First-principles data

Calculations on Sc4Se3STe2 (space group C2) with GGA-PBEsol yield a V/N of 25.4 Å^3/atom.